CCSD(T)//ωB97X-D3(BJ) predicts that the dissociative attachment process e + SiHF2Br → H + SiF2Br⁻ in the gas phase (remark: not checked against measurements) has a thermochemical threshold energy at 0 K of 1.34 eV.